[DFT (r2SCAN)] La2MgSn2 in P4/mbm: magnetic moment = 0.00 μB/atom
[rev-vdW-DF2] Y2PCl2 in R-3m: magnetic moment = 0.00 μB/atom
[DFT (r2SCAN)] B-type Y2O3: magnetic moment = 0.00 μB/atom
[rev-vdW-DF2] Rb2Pt in Fm-3m: magnetic moment = 0.00 μB/atom
[DFT (r2SCAN)] Pr2Pt in Pnma (remark: 4f moments left out): magnetic moment = 0.00 μB/atom
[DFT (r2SCAN)] Ac2AsTe in R-3m: magnetic moment = 0.00 μB/atom
[DFT (r2SCAN)] CaSbO2I in Cmcm: magnetic moment = 0.00 μB/atom
[DFT-PBE] LiGaGe in P6_3mc: magnetic moment = 0.00 μB/atom